At the r2SCAN meta-GGA level, Pb₃Li (space group Pm3̄m) shows a ratio of the density of states at the Fermi level to its mean on the fuller side of 1.32 and a mean density of states on the fuller side of 0.44 per eV per atom.